Sc2ZnAl3 (space group R-3m) was studied in DFT-HSE06 (remark: doubtful: it includes the strain energy of another functional's geometry), where its ΔEf equals -0.50 eV per atom.
InAl2NP2 (space group Imm2) (+3% biaxial strain in the (001) plane) was studied in DFT-r2SCAN, where its cell volume per atom equals 18.7 Å³ per atom.
Within DFT-r2SCAN, CsMgBi (space group P4/nmm, tetragonal) is found to have a calculated bandgap energy of 1.00 eV.
ScHfN (space group P3m1, trigonal) was studied in DFT-PBEsol, where its ΔEf equals -1.33 eV per atom.
Within DFT-PBEsol, Ag2TeI4 (space group I4/m, tetragonal) is found to have a cell volume per atom of 34.6 Å³ per atom.
Within SevenNet-l3i5 (machine-learned potential), NaAgCdSnO4 (space group I-4, tetragonal) is found to have a bulk modulus K of 69 GPa.
Ti6C3N2 (space group C2/m, monoclinic) was studied in WC, where its DOS within ~0.4 eV of EF equals 0.354 states/eV per atom.
Si2SnGe (space group Fmm2) was studied in DFT-HSE06, where its ω_max(Γ) of the simulation cell equals 467.3 1/cm.
In2Ga3P2As3 (space group Imm2, orthorhombic) was studied in DFT (LDA) (remark: doubtful: it includes the strain energy of another functional's geometry), where its ΔEf equals -0.26 eV per atom.
Within CHGNet 0.3.0 (machine-learned potential), Au2CrO2 (space group P-3m1, trigonal) ((0001)-plane biaxial strain: +1%, cell clamped out of plane) is found to have a lowest zone-centre optic mode frequency (negative when imaginary) of -31.19 1/cm.
Within r²SCAN+rVV10, Ba2Co2Zn (space group R-3m, rhombohedral) is found to have a net spin moment of 0.75 μB/atom.
AuIn2Sn (space group I-4m2, tetragonal) was studied in HISS+SOC, where its calculated bandgap energy equals 0.00 eV.
Within DFT-r2SCAN, MgZnPbSnS4 (space group P2/m, monoclinic) ([010] axis strained uniaxially by -1.2%) (remark: without LO-TO splitting) is found to have a highest phonon wavenumber at q = 0 (without LO–TO splitting) of 269 1/cm.
CaBiO3 (space group R3, rhombohedral) (P = 10 GPa) was studied in DFT-PBEsol (remark: without LO-TO splitting), where its highest phonon wavenumber at q = 0 (without LO–TO splitting) equals 634 1/cm.
Fe4HfSi3 (space group P4/mmm, tetragonal) was studied in DFT-HSE06 (remark: doubtful), where its calculated direct band gap equals 0.801 eV.
Within r²SCANh, NaSrAs (space group F-43m) (on the lattice of NaSrP) is found to have a calculated direct band gap of 2.598 eV.
Ge2SO3 (space group Cm, monoclinic) was studied in rVV10, where its bulk modulus K equals 56 GPa.
Ba3Ti2S7 (space group I4/mmm, tetragonal) (P = 1 GPa) was studied in DFT-HSE06 (remark: doubtful), where its calculated direct band gap equals 0.763 eV.
1T-HfTe2 (space group P-3m1) (at 1 GPa) was studied in HSE06+D3(BJ), where its cell volume per atom equals 27.3 Å³ per atom.
SnB2Se4 (space group I422, tetragonal) was studied in DFT-PBEsol (remark: without LO-TO splitting), where its highest phonon wavenumber at q = 0 (without LO–TO splitting) equals 693 1/cm.
Within PET-OMat-S (machine-learned potential), Cs3TaO2S2 (space group Imm2, orthorhombic) is found to have a cell volume per atom of 38.2 Å³ per atom.
Within DFT-PBEsol, half-Heusler lithium zinc arsenide (P = 3 GPa) (remark: doubtful) is found to have an ε∞ (isotropic average) of 11.86 and a directionally averaged long-wavelength refractive index of 3.444.
Pd2P (space group Fm-3m, cubic) was studied in DFT (LDA), where its cell volume per atom equals 14.7 Å³ per atom.
Within LDA (VWN), La2GaSi2 (space group P4/mbm, tetragonal) (remark: doubtful: the k-mesh, or the interpolation on it, may be too coarse) is found to have a DOS within ~0.2 eV of EF of 0.527 states/eV per atom.